| Formula | Symmetry | Theory | Width of hyperbolic range [eV] | Mean interband ε2 from 800 to 2500 nm |
|---|---|---|---|---|
| Mo5V4W4 | C2/m, no. 12 | r²SCAN | 0.00 | 41 |
| Al2NiPd | P4/mmm, no. 123 | r²SCAN | 0.00 | 6.3 |
| Ho2RhIn8 | P4/mmm | r²SCAN | 0.00 | 39 |
| Al2CuSr2 | Immm, no. 71 | r²SCAN | 0.00 | 29 |
| Sr2NiPdGa4 | Amm2 | r²SCAN | 0.00 | 39 |
| LaPd9Sn2 | P4/mmm, no. 123 | r²SCAN | 0.00 | 37 |
| AuGa3La2Pd4 | P-4m2, no. 115 | r²SCAN | 0.00 | 40 |
| La3Al11 | Immm | r²SCAN | 0.00 | 58 |
| AlLa4Mg3 | R-3m, no. 166 | r²SCAN | 0.00 | 31 |
| Ba4GaZn | P4/mmm, no. 123 | r2SCAN+rVV10 | 0.00 | 26 |
| Ni3Rh4Si | I4/mmm, no. 139 | r²SCAN | 0.00 | 66 |
| LaRh5 | Imma, no. 74 | r²SCAN | 0.00 | 67 |
| Au4LaSr | Immm, no. 71 | r²SCAN | 0.00 | 25 |
| CuAl2-type NiTa2 | - | r²SCAN | 0.00 | 49 |
| Ag4In5Sr2 | Fmmm, no. 69 | r²SCAN | 0.00 | 48 |
| BaCu3Pt2 | P6/mmm, no. 191 | r²SCAN | 0.00 | 27 |
| Ni3Si7Sr3 | Amm2, no. 38 | r²SCAN | 0.00 | 36 |
| Ni3PtSc4 | R-3m, no. 166 | r²SCAN | 0.00 | 13 |
| Mg2Pt3Si2 | R3m | r²SCAN | 0.00 | 31 |
| CaCuGe2Ni | I-4m2, no. 119 | r²SCAN | 0.00 | 17 |
| NSbTi3 | Cmcm, no. 63 | r²SCAN | 0.00 | 41 |
| BaCaPtSr2 | P4/mmm, no. 123 | r²SCAN | 0.00 | 23 |
| Ti3Pd12Ag | P4/mmm | r²SCAN | 0.00 | 32 |
| Pt2Sc4Zn3 | P-3m1, no. 164 | r²SCAN | 0.00 | 43 |
| Y3Pt3Al8 | C2/m | r²SCAN | 0.00 | 39 |
| Rh4Sn5 | Fmmm, no. 69 | r²SCAN | 0.00 | 33 |
| Au4In3Y | R-3m, no. 166 | r²SCAN | 0.00 | 56 |
| Ga6InMg12 | R-3, no. 148 | r²SCAN | 0.00 | 92 |
| BiMn2O8Pt | Cmmm, no. 65 | r2SCAN+U | 0.00 | 5.1 |
| AgIn3Sr2 | Cm, no. 8 | r²SCAN | 0.00 | 28 |
| La8MgAl2 | Immm | r²SCAN | 0.00 | 54 |
| CaCo2Ga2 | I4/mmm | r²SCAN | 0.00 | 39 |